First-principles data

At the r2SCAN+rVV10 level, Cd4TeSeS2 [I-42m, tetragonal] shows a ΔHf of -0.68 eV/atom.
According to r2SCAN meta-GGA, ZnBe3Po4 [P-43m, cubic] has a ΔHf of -0.16 eV/atom.
According to r2SCAN meta-GGA, cubic V4GaS8 has a ΔHf of -1.14 eV/atom.
According to r2SCAN meta-GGA, In2O3 [Pnma, orthorhombic] has a ΔHf of -1.75 eV/atom. As measured, In2O3 (Ia-3) has a formation enthalpy of -930.9 kJ/mol (298 K).